First-principles data

an adatom of Mo on free-standing monolayer 2H-WSe2 | HSE (remark: the same atoms are lower as another defect; such values missed their lab check) | charge-state transition level (+/0) referenced to the VBM 0.97 eV | charge-state transition level (+/0) under the CBM 1.10 eV | vacuum-aligned ε(+1/0) -4.50 eV
α-silicon nitride [P31c, No. 159], P_{Si} center, Wyckoff position 6c, coordinated by 4 N at an average distance of 1.73 Å | r2SCAN with HSE06 band edges (remark: the host's gap may be too narrow; this method missed its lab check) | charge-state transition level (+/-) referenced to the VBM 4.34 eV | charge-state transition level (+/-) under the CBM 1.79 eV
4H-silicon carbide, Cu_{Si} center, at the 2b Wyckoff position with 4 C nearest neighbours, average distance 1.89 Å | DD-RSH-CAM (remark: less sure for a partly filled d or f shell; this method missed its lab check) | charge-state transition level (+/0) referenced to the VBM 0.22 eV | charge-state transition level (+/0) under the CBM 3.11 eV | charge-state transition level (0/-) referenced to the VBM 1.20 eV | charge-state transition level (0/-) under the CBM 2.14 eV | charge-state transition level (-/2-) referenced to the VBM 1.69 eV | charge-state transition level (-/2-) under the CBM 1.65 eV
wurtzite GaN [P63mc], vacancy of Ga next to a vacancy of N, net spin 0 μB at charge 0 and 1 μB at charge -1 | r²SCAN (remark: this method missed its lab check) | charge-state transition level (0/-) referenced to the VBM 0.82 eV | charge-state transition level (0/-) under the CBM 1.55 eV
O-doped puckered GeS monolayer, O on the S sublattice, free-standing | HSE (remark: such values missed their lab check) | charge-state transition level (0/-) referenced to the VBM 2.46 eV | charge-state transition level (0/-) under the CBM -0.01 eV | vacuum-aligned ε(0/-1) -3.13 eV
indium phosphide (InP), Ir_{In} center, total spin moment of 0 μB in the +2 charge state and 1 μB in the +1 charge state | r²SCAN (remark: this method missed its lab check) | charge-state transition level (2+/+) referenced to the VBM 0.19 eV | charge-state transition level (2+/+) under the CBM 0.84 eV
hexagonal lanthanum oxide, (N_{O}–N_{O}) defect complex, lowest-energy structure taken separately for each charge | DD-r2SCAN (remark: the pair may not be bound; not checked against measurements) | charge-state transition level (2+/2-) referenced to the VBM 3.45 eV | shift per unit pressure of the (+2/-2) defect level measured from the valence band edge, E_T − E_V -14 meV/GPa | d[E_C − ε(+2/-2)]/dP 17 meV/GPa
diamond-cubic Ge [Fd-3m], Rh on Ge's site, net spin 0 μB at charge +1 and 1 μB at charge 0 | HSE | charge-state transition level (+/0) referenced to the VBM 0.27 eV | charge-state transition level (+/0) under the CBM 0.52 eV
gallium arsenide (GaAs), W_{i} center, lowest-energy structure taken separately for each charge | r²SCAN | charge-state transition level (+/0) referenced to the VBM 0.69 eV | shift per unit pressure of the (+1/0) defect level measured from the valence band edge, E_T − E_V -13 meV/GPa | d[E_C − ε(+1/0)]/dP 124 meV/GPa
Ga-doped puckered GeSe monolayer, Ga on the Ge sublattice, free-standing | r2SCAN+rVV10 with spin–orbit coupling (remark: such values missed their lab check) | charge-state transition level (+/0) referenced to the VBM 0.22 eV | charge-state transition level (+/0) under the CBM 1.35 eV | vacuum-aligned ε(+1/0) -4.75 eV | charge-state transition level (0/-) referenced to the VBM 0.86 eV | charge-state transition level (0/-) under the CBM 0.71 eV | vacuum-aligned ε(0/-1) -4.11 eV
indium gallium zinc oxide (ZnInGaO4) [R3m, No. 160], Si_{Zn} center | DD-RSH-CAM + a hydrogenic model with r2SCAN's band mass (remark: the host's gap may be too wide) | charge-state transition level (2+/+) referenced to the VBM 4.36 eV | charge-state transition level (2+/+) under the CBM 0.11 eV | charge-state transition level (+/0) referenced to the VBM 4.44 eV | charge-state transition level (+/0) under the CBM 0.03 eV
extra Ru atom in amorphous SiOₓ with x = 1.5, ensemble mean over amorphous models, lowest-energy site in each | PBEsol on r2SCAN geometries (remark: not checked against measurements; the glass is a bond-switching model; inside a band) | charge-state transition level (2+/+) referenced to the VBM -0.41 eV
HfZrO4 [P-1], Cr on Hf's site, an ordered alloy | HSE (remark: less sure for a partly filled d or f shell; the host's gap may be too narrow; this method missed its lab check) | charge-state transition level (2+/+) referenced to the VBM 0.40 eV | charge-state transition level (2+/+) under the CBM 5.05 eV | charge-state transition level (+/0) referenced to the VBM 0.86 eV | charge-state transition level (+/0) under the CBM 4.59 eV | charge-state transition level (0/-) referenced to the VBM 1.52 eV | charge-state transition level (0/-) under the CBM 3.93 eV
Al7BN8 [Cm, No. 8], Zn_{i} center, alloy with an ordered atomic arrangement | G0W0@r2SCAN + r2SCAN relaxation energies (remark: a lower state may be missing; the guest may have taken a host atom's site; the host's gap may be too narrow; not converged with the cell's size; not checked against measurements) | charge-state transition level (2+/+) referenced to the VBM 3.20 eV | charge-state transition level (+/0) referenced to the VBM 3.66 eV
hafnium oxide (HfO2) [Pca2_1, No. 29], B_{O} center, lattice site of multiplicity 4 and Wyckoff letter a, bonded to 3 Hf and 1 O, bond lengths averaging 2.21 Å | G0W0@r2SCAN + r2SCAN relaxation energies (remark: a charge may not be stable; the host's gap may be too narrow; not converged with the cell's size; not checked against measurements) | charge-state transition level (2+/+) referenced to the VBM 3.96 eV | charge-state transition level (+/0) referenced to the VBM 4.34 eV
CaF2 [Fm-3m], N on F's site | G0W0@r2SCAN + r2SCAN relaxation energies (remark: the host's gap may be too narrow; not converged with the cell's size; not checked against measurements) | charge-state transition level (2+/+) referenced to the VBM 3.45 eV | charge-state transition level (-/2-) referenced to the VBM 8.87 eV